DFT results

We ran HSE06 + SOC on p-type carriers in chalcopyrite CuBSe$_2$ and found that its peak τ-scaled power factor σS²/τ at 300 K under the constraint abs(S) ≥ 100 μV K⁻¹ is 4.4 ×10¹⁰ W/(m K² s). When monoclinic Ba$_2$VO(PO$_4$)$_2$ in No. 15 (temperature: 300 K) is calculated with r2SCAN+U, the wavenumber below which vibrational modes carry 50% of the heat current is 48 cm^-1 and the wavenumber below which vibrational modes carry 90% of the heat current is 396 cm^-1. When p-type carriers in orthorhombic BaSi$_6$ON$_8$ in No. 44 is calculated with r2SCAN + SOC, the highest power factor normalised by the relaxation time at 300 K is 21 ×10¹⁰ W/(m K² s), the highest power factor normalised by the relaxation time at 600 K is 31 ×10¹⁰ W/(m K² s) and the highest power factor normalised by the relaxation time at 900 K is 34 ×10¹⁰ W/(m K² s). When ZnP2N4 in R-3 is calculated with DFT (r2SCAN), the Zn root mean square displacement (1D RMSD) at 0 K is 0.039 Å, the P root mean square displacement (1D RMSD) at 0 K is 0.036 Å and the N root mean square displacement (1D RMSD) at 0 K is 0.050 Å. We ran r2SCAN and HSE06 on tetragonal SrMnAsF in No. 129 and found that its ε$_∞$ is 6.14, its ionic dielectric constant is 6.15, its refractive index (RI) is 2.48, its linear birefringence is 0.582, its below-bandgap Fresnel reflectance is 0.181 and its electronic polarisability is 11.7 Å³ per formula unit. When orthorhombic In$_4$S$_3$ in No. 58 is calculated with r2SCAN + SOC (remark: The undoped crystal's own electrons and holes change the coefficient by 10 μV/K or more up to 10¹⁸ per cm³ at 900 K, and the second set's often at heavier doping and lower temperature too. Those values hang on the gap, and on giving electrons and holes the same relaxation time. r2SCAN usually makes a gap too narrow. HSE06 gives these bands a gap of 1.03 eV), the carrier concentration n = p in the undoped material at 600 K is 1.1e+16 cm⁻³ and the carrier concentration n = p in the undoped material at 900 K is 3e+17 cm⁻³. We ran DFT (r2SCAN) on orthorhombic V$_3$GeC in No. 63 and found that its ρ(300 K) is 52.0 uOhm cm. We ran hybrid DFT (HSE06) on p-type carriers in cubic SmN in No. 225 and found that its peak τ-scaled power factor σS²/τ at 300 K under the constraint abs(S) ≥ 100 μV K⁻¹ is 12 ×10¹⁰ W/(m K² s). We ran DFT (r2SCAN) on tetragonal CaAg$_2$SiTe$_4$ in No. 121 and found that its Kurtz–Perry effective second-harmonic generation coefficient d$_{KP}$ is 51.3 pm/V, its largest second-harmonic generation d coefficient for all-parallel polarisations is 70.1 pm/V and its nonlinear optical Miller delta δ$_M$ is 0.190 pm/V. We ran DFT (r2SCAN) on EuAl3(BO3)4 in C2 and found that its root-mean-square displacement of boron atoms along a at 298 K is 0.065 Å, its rms vibrational amplitude of B in the b direction at 298 K is 0.061 Å, its 298 K rms displacement ⟨u_c²⟩^(1/2) of boron atoms is 0.063 Å, its root-mean-square displacement of oxygen atoms along a at 298 K is 0.073 Å, its rms vibrational amplitude of O in the b direction at 298 K is 0.070 Å and its 298 K rms displacement ⟨u_c²⟩^(1/2) of oxygen atoms is 0.072 Å. When tetragonal Ta$_3$W in No. 123 is calculated with DFT (r2SCAN) (remark: without LO-TO splitting), the ω$_{max}$(Γ) is 187 cm^-1. We ran DFT (r2SCAN) on CaPdPt2O6 in Cmmm (at 600 K) and found that its 100 × F$_{cubic}$/F$_{harmonic}$ at classical thermal displacements is 18, its % of heat-carrying phonon scattering from 4ph processes is 10 and its percentage of κ$_{lat}$ carried by phonon coherences is 1.